Calculated properties

Q: What does r²SCAN give for Rh₃NiLi₄O₈ (R-3m) (remark: the magnetic order is undecided)?
A: The magnetic moment per atom is 0.00 μB per atom.

Task: estimate the r2SCAN+U result for CoNa₂F₄ (Pbam).
Answer: formation energy -2.73 eV/atom

Task: estimate the G₀W₀@r2SCAN result for hexagonal perovskite rubidium magnesium hydride (P6₃/mmc).
Answer: lowest direct Eg^QP (G0W0 from r2SCAN) 5.58 eV and difference between the direct and fundamental band gaps (G0W0 from r2SCAN) 0.33 eV

Q: What does PBE0 give for Lu₄B₂O₉ (P2₁/c)?
A: The calculated Eg is 7.09 eV.

Task: estimate the r²SCAN result for orthorhombic barium difluoride (Pnma).
Answer: centroid of the occupied Ba p-projected density of states -8.31 eV

Q: What does r²SCAN give for AuPS₄ (C2/m)?
A: The calculated Eg is 1.41 eV.

Task: estimate the r²SCAN result for Na2W2Re2O13 (I4/mmm).
Answer: volume 12.3 Å³/atom

Task: estimate the r2SCAN+U result for FeCoF₄ (I4₁md).
Answer: maximum altermagnetic spin splitting 0.04 eV, average AM spin splitting 0.011 eV and stabilization energy of the best altermagnetic state over the best non-altermagnetic state 7.7 meV per magnetic atom

Task: estimate the HSEsol result for Ti₃Se₂S₂Cl₄ (P2).
Answer: formation energy -1.52 eV/atom

Task: estimate the r²SCAN result for ThCaF₆ (P-6).
Answer: optical dielectric constant calculated with r2SCAN 2.32

Task: estimate the r²SCAN result for Al₂PtRh (P2₁).
Answer: volume 14.1 Å³/atom

Task: estimate the HSE06 result for KSbSeS (Cc).
Answer: calculated min. direct gap 1.92 eV